Calculated properties

r²SCAN-D4//ωB97X-D3(BJ) predicts that gas-phase SiH$_{2}$Cl$_{2}$ activation by NiCl$_{2}$ through oxidative addition to yield NiH(SiHCl$_{2}$)Cl$_{2}$ (remark: the same calculation in ωB97M-V missed its lab check on transition metals' reaction enthalpies; spin-contaminated; a species has a lower, rearranged form; a species is a high-lying singlet, not what would really form) has a reaction enthalpy at 298 K of 120.8 kJ/mol. HISS gives an Au dopant on an Al site in α-Al$_{2}$O$_{3}$ (spin magnetic moments of 0 and 1 μB in charge states +2 and +1, respectively) (remark: such values missed their lab check) an emission width at 0 K (electron capture at charge +2) of 0.83 eV. DFT-r2SCAN gives Se on P's site next to interstitial H in zinc-blende InP (space group F-43m) (charge 0, C3v symmetry, local vibrational mode: the highest of 2 found about its light atoms, mainly a stretch of In-H) (remark: rough, as the stretch pulls hard on its neighbours) a harmonic wavenumber of 1327 cm-1, a harmonic wavenumber (64-site cell, one k-point) of 1322 cm-1 and a harmonic wavenumber (D in place of the defect's H) of 941 cm-1. r²SCAN+rVV10 predicts that polar orthorhombic (Pca21) ZrO$_{2}$ with Ca on 6.25% of the cation sites and W on 6.25% of the cation sites (zero pressure, single Zr$_{28}$Ca$_{2}$W$_{2}$O$_{64}$ SQS realization, uniform (no nucleation or domain walls) switching through the tetragonal phase) has a mean travel of the anions relative to the cations of 0.561 Å and an effective charge of an anion over its travel of -1.98 e. DD-PBE0 on r²SCAN geometries gives niobium interstitial in hydrogenated SiCN glass, 39 at.% hydrogen (cell average, taking the minimum-energy configuration from each cell) (remark: not checked against measurements; the glass is a bond-switching model) a transition level above valence band (+3/+2) of 0.60 eV, a transition level above valence band (+2/+1) of 1.78 eV and a transition level above valence band (+1/0) of 2.62 eV. DD-r²SCAN predicts that a Cr dopant on a Si site in sinoite (Si$_{2}$N$_{2}$O) (spin magnetic moments of 2 and 3 μB in charge states 0 and -1, respectively) (remark: such values missed their lab check) has a vertical emission energy if radiative (electron capture at charge 0) of 3.07 eV, a vertical photoionization energy (electron release from charge -1) of 5.57 eV, a vertical emission energy if radiative (hole capture at charge -1) of 2.48 eV and a vertical photoionization energy (hole release from charge 0) of 4.98 eV. r²SCAN + one-dimensional multiphonon theory with HSE06 coupling predicts that the N-vacancy pair ($\mathrm{N_{O}}$–$\mathrm{v_{O}}$) in monoclinic HfO$_{2}$ (space group P2$_{1}$/c) (on O bonded to 4 Hf at 2.20 Å on average and O bonded to 4 Hf at 2.20 Å on average, magnetization 0 μB per cell at charge -1 and 1 μB per cell at charge -2, not the lowest-energy form at charge -2) (remark: the pair isn't bound at some charges; one charge would lose its carrier to a band; such values missed their lab check badly, and real capture can be far faster) has a direct multiphonon capture cross-section at 300 K (electron capture at charge -1) of 4e-21 cm². binary-encounter-Bethe (BEB) theory on G0W0 levels//ωB97X-D3(BJ) predicts that gaseous GeMeI2 (name: diiodo(methyl)germanium) (remark: not checked against measurements) has a total electron-impact ionization cross section at 10 eV of 0.407 Å², a total electron-impact ionization cross section at 12 eV of 2.34 Å², a total electron-impact ionization cross section at 15 eV of 5.64 Å², a total electron-impact ionization cross section at 20 eV of 10.2 Å², a total electron-impact ionization cross section at 30 eV of 15.5 Å² and a total electron-impact ionization cross section at 50 eV of 18.3 Å². DFT-HSE06 gives the C-Si pair ($\mathrm{C_{O}}$–$\mathrm{Si_{Zr}}$) in monoclinic ZrO$_{2}$ (space group P2$_{1}$/c) (charge +3, spin 1/2, on the O site with 3 Zr at a mean 2.09 Å, about C1 symmetry, nucleus: Zr with 7 O at 2.05 to 2.46 Å, 3.21 Å from the atom with the most spin) (remark: the isotropic part is numerically unsure by about 3 MHz; the isotropic part lacks core polarization) an isotropic ⁹¹Zr hyperfine coupling a of -25.6 MHz. HSE06-D3(BJ)//r²SCAN+rVV10 gives the etch step (*Ge)SiH2(OH) + HCl(g) → *GeH + SiH2Cl(OH)(g) (HCl breaking the last Si-Ge back bond) on slab of Ge(111) whose top-layer atoms are each capped with one H (cell area 1.25 nm²) (remark: its k-points omit Γ, so the gap may be too wide) a theoretical gap of the thin slab with its surface states (before the step) of 1.82 eV, a highest occupied level of the slab (before the step, relative to vacuum) of -5.03 eV, a lowest unoccupied level of the slab (before the step, relative to vacuum) of -3.21 eV, a theoretical gap of the thin slab with its surface states (at the transition state) of 1.82 eV, a theoretical gap of the thin slab with its surface states (after the step, with any gaseous product gone) of 1.82 eV and a highest occupied level of the slab (after the step, with any gaseous product gone, relative to vacuum) of -4.88 eV. DD-PBE0 on HSE06 geometries predicts that the C-Ti pair ($\mathrm{C_{O}}$–$\mathrm{Ti_{Hf}}$) in ordered Hf$_{0.5}$Zr$_{0.5}$O$_{2}$ (space group Pc) (polar orthorhombic phase, Hf and Zr in alternate (001) planes, charge -1, spin 1/2, on the O site with 2 Hf and 1 Zr at a mean 2.11 Å, about C1 symmetry, nucleus: Ti with 1 C at 1.90 Å and 6 O at 2.06 to 2.42 Å, part of the defect, 1.9 Å from the atom with the most spin) (remark: transition-metal guests' couplings missed their lab check; this charge is never the stable one; much of the isotropic part may be the PAW potential's error; the orbital term is left out, and may be large) has an isotropic ⁴⁷Ti hyperfine coupling a of 2.74 MHz. LC-ωPBE-D3(BJ)/SMD//B3LYP-D4 gives the aqueous oxidation of the Si-P bond of SiH2(OH)-PH2 (a cluster model of phosphorus-doped silicon) by H2SO5 (nonconcerted oxidation, 3 additional explicit H₂O, 1 M preformed etchant complex) (remark: this method missed its lab check; in ωB97M-V/SMD it lies below a neighboring minimum, so is no barrier from that side) a Gibbs energy of the second transition state relative to the separated reactants (2 H transfers, 25 °C) of -341.1 kJ/mol and a Gibbs energy of the fourth transition state relative to the separated reactants (Si-P breaks, 25 °C) of -350.3 kJ/mol. DFT-r2SCAN predicts that a regular Si-Si bond near the interface of SiO2 on Si0.5Ge0.5(001) strained to Si (1.6 Å into the Si0.5Ge0.5 from interface 1) (remark: one site in one model; shallow levels aren't counted) has a stable charge across the gap of Si0.5Ge0.5 of 0.00 e. r²SCAN+rVV10 predicts that the reaction Si-O + HBr → Si-Br + H-O of one molecule with one Si-O bond in amorphous silicon oxycarbide with 9% C and no H (modelled as Si42C10O64) (at one 1.65 Å bond picked for a low transition state, with the attacked Si bonded to 3 O and 1 C, and the leaving O to 2 Si at an angle of 92° to the bond) (remark: this method missed its lab check on reaction energies; the glass is a bond-switching model) has a reaction energy (from the free gas and the empty glass, negative if favourable) of -0.29 eV. transition-state theory on HSE06-D3(BJ)//r²SCAN+rVV10 gives the etch step SF6(g) → 3 F (each on 1 Al) + SF3 (on 1 N) (SF6 breaking its S-F bond) on clean AlN(10$\bar{1}$0) surface (cell area 0.93 nm²) (remark: not checked against measurements; a spin crossing wasn't calculated; its electronic state is in doubt) a log10 of the rate of crossing the barrier in s⁻¹ (from the gas at 1 Torr, per free site, 25 °C) of 1.5, a log10 of the rate of crossing the barrier in s⁻¹ (from the gas at 1 Torr, per free site, 250 °C) of 2.3, a log10 of the rate of crossing the barrier in s⁻¹ (from the gas at 1 Torr, per free site, 600 °C) of 3.0, a log10 of the rate constant of crossing the barrier in s⁻¹ (from the adsorbed state, 25 °C) of 6.4, a log10 of the rate constant of crossing the barrier in s⁻¹ (from the adsorbed state, 250 °C) of 9.5 and a log10 of the rate constant of crossing the barrier in s⁻¹ (from the adsorbed state, 600 °C) of 11.2. optB88-vdW//rev-vdW-DF2 predicts that SiHCl$_{3}$ on Ni/Si-terminated NiSi(111) + 1.3 iPr-amd/nm² precoverage (1.54 nm² cell, iPr-amd: N,N'-diisopropylacetamidinate) (remark: the same calculation in rev-vdW-DF2 missed its lab check on clean surfaces; the clean surface's cell may differ in width) has a change in adsorption energy from the clean surface (positive if weaker) of -0.16 eV.